First-principles data

formula & space group & system & theory & density of states within about 0.2 eV of the Fermi level [states/eV per atom] \\
\hline
tetragonal Hf₈Si & I4/mmm & - & v2-sregTM & 0.933 \\
Cu3InSe4 & I-42m & (100) surface, 14.0 Å film & DFT-LDA & 0.637 \\